First-principles data

wet-etch step in which H₂PO₄⁻(aq) cleaves the Zn-O bond of Zn(OH)(H₂O)₂-OZn(OH)(H₂O)₂ (a cluster standing in for IGZO, ITO or another oxide of In, Ga, Zn or Sn), explicit solvation by 3 further H2O, 1 mol dm⁻³ etchant, mechanism in which the metal first coordinates the new ligand by PBE0-D3(BJ)/SMD//B3LYP-D4 (remark: this method missed its lab check; the metal has fewer neighbors than in many solids, so may react far more easily than its film; the metal may hold too few waters; ωB97M-V's barriers on metals are below measured ones; forms with a further bridge, which can be much lower, were left out) -> Gibbs free energy barrier at 25 °C (largest rise from the reactants or any preceding minimum) 20.2 kJ/mol, log₁₀(k_TST/s⁻¹) per bond (25 °C, [etchant] = 1 M) 9.2
the aqueous cleavage of the Si-O bond of Si(CF3)(OH)2-OSiH3 (a cluster model of a low-k film or a silane's monolayer) by OH⁻, 3 further explicit waters, etchant at 1 mol/L, an alternative to the lowest path found, associative path by LC-ωPBE-D3(BJ)/SMD//B3LYP-D4 (remark: this method missed its lab check) -> Gibbs free energy barrier at 25 °C (largest rise from the reactants or any preceding minimum) 50.5 kJ/mol